Computed values

According to DFT (r2SCAN), La5Nb2O12 in C2/m, No. 12 (remark: doubtful: the cell may not be fully relaxed) has a density of states within about 0.4 eV of the Fermi level of 0.106 states/eV per atom.

At the hybrid DFT (HSE06) level, Ti2FePd9 in P4/mmm, No. 123 shows a density of states within about 0.4 eV of the Fermi level of 0.220 states/eV per atom, a spin polarisation near the Fermi level of 1.18 % and a largest spin moment on one atom of 3.944 μB.

At the DFT (r2SCAN) level, CoAu2CuBi2 in C2/m, No. 12 shows a density of states within about 0.4 eV of the Fermi level of 0.500 states/eV per atom and a largest spin moment on one atom of 1.667 μB.

According to hybrid DFT (HSE06), Mn3Ag5 in P2/m has a density of states within about 0.4 eV of the Fermi level of 0.287 states/eV per atom and a largest spin moment on one atom of 4.524 μB.

At the DFT (LDA) level, Hf6MnAsP in P-6, No. 174 (FM spin arrangement) shows a density of states within about 0.4 eV of the Fermi level of 0.828 states/eV per atom and a spin polarisation near the Fermi level of -0.15 %.

According to DFT (r2SCAN), SrCu2O3 in Pmmn, No. 59 (at 20 GPa) has a density of states within about 0.4 eV of the Fermi level of 0.284 states/eV per atom.

According to DFT (r2SCAN), Mg4NiRhPd2Sb4 in I222, No. 23 (same cell size and shape as Mg4NiRhCo2Sb4) has a density of states within about 0.4 eV of the Fermi level of 0.457 states/eV per atom.

At the DFT (PBEsol) level, Ta5Ga3 in I4/mcm, No. 140 ((110) biaxial strain, ε∥ = +1.6%, ε⊥ = 0) shows a density of states within about 0.4 eV of the Fermi level of 0.620 states/eV per atom, an energy relative to the unstrained cell of 11.37 meV/atom and a mean in-plane stress, positive in tension of 6.801 GPa.

At the hybrid DFT (HSE06) level, Pd5Al in Pmmn, No. 59 shows a density of states within about 0.4 eV of the Fermi level of 0.578 states/eV per atom.

At the BEEF-vdW level, LaCuSb in P63/mmc shows a density of states within about 0.4 eV of the Fermi level of 0.244 states/eV per atom.

According to optPBE-vdW, Ni2AgCuIn8 in P422, No. 89 has a density of states within about 0.4 eV of the Fermi level of 0.467 states/eV per atom.

At the rev-vdW-DF2 level, Hf3PtS4Te4 in P2/m, No. 10 ((100) biaxial strain, ε∥ = +3%, ε⊥ = 0) shows a density of states within about 0.4 eV of the Fermi level of 0.298 states/eV per atom, an energy relative to the unstrained cell of 15.02 meV/atom and a mean in-plane stress, positive in tension of 3.000 GPa.

According to vdW-DF3-opt1, TiPdGe in Pnma (-1.5% biaxial strain in the (100) plane, other dimensions held) has a density of states within about 0.4 eV of the Fermi level of 0.448 states/eV per atom.

At the optB88-vdW level, Au2SiTe3 in Cm, No. 8 shows a density of states within about 0.4 eV of the Fermi level of 0.403 states/eV per atom.

According to DFT (PBEsol), BaGd2Se3 in C2/m has a density of states within about 0.4 eV of the Fermi level of 1.714 states/eV per atom, a shear modulus (Hill average) of 36.50 GPa, a Young's modulus (Hill average) of 91.69 GPa, a largest spin moment on one atom of 6.894 μB, a Poisson's ratio (Hill average) of 0.256 and a longitudinal speed of sound in a polycrystal of 3.961 km/s.

At the DFT (r2SCAN) level, Zr2Ti3Ge4 in P21/c, No. 14 (at 2 GPa) shows a density of states within about 0.4 eV of the Fermi level of 0.577 states/eV per atom.

According to DFT (r2SCAN), NbGaF3 in Pm-3m, No. 221 (remark: doubtful: a missing or small moment may come from starting with too little spin, or none) has a density of states within about 0.4 eV of the Fermi level of 1.132 states/eV per atom.

At the TPSS level, Al2Ga2N2PAs in Pm, No. 6 shows a density of states within about 0.4 eV of the Fermi level of 0.091 states/eV per atom.

At the DFT (r2SCAN) level, cadmium tin arsenide in Ama2, No. 40 shows a density of states within about 0.4 eV of the Fermi level of 0.103 states/eV per atom.

According to OFR2, Sr3NbFe2Se9 in P-3m1, No. 164 has a density of states within about 0.4 eV of the Fermi level of 0.658 states/eV per atom, a spin polarisation near the Fermi level of -32.66 % and a largest spin moment on one atom of 2.855 μB.

According to hybrid DFT (HSE06), CoIrPt4Al8 in C2/m, No. 12 (biaxial ε∥ = -1.6%, (010) plane) has a density of states within about 0.4 eV of the Fermi level of 0.127 states/eV per atom, an energy relative to the unstrained cell of 8.354 meV/atom and a mean in-plane stress, positive in tension of -5.835 GPa.

According to BEEF-vdW, MgMnRu2 in R-3m (+1.5% biaxial strain in the (0001) plane) has a density of states within about 0.4 eV of the Fermi level of 1.094 states/eV per atom and a largest spin moment on one atom of 2.512 μB.

According to DFT (r2SCAN), Ca2CrAs3 in P-1, No. 2 has a density of states within about 0.4 eV of the Fermi level of 0.411 states/eV per atom, a shear modulus (Hill average) of 18.95 GPa, a Young's modulus (Hill average) of 49.87 GPa, a Poisson's ratio (Hill average) of 0.316, a longitudinal speed of sound in a polycrystal of 4.061 km/s and a transverse speed of sound in a polycrystal of 2.106 km/s.

At the DFT (r2SCAN) level, copper gallium sulfide in R3m, No. 160 shows a density of states within about 0.4 eV of the Fermi level of 0.118 states/eV per atom and an energy relative to the P-4m2 order of 85.93 meV/atom.